According to HSE06, LiZrRhPb [F-43m] has a theoretical direct band gap of 2.228 eV.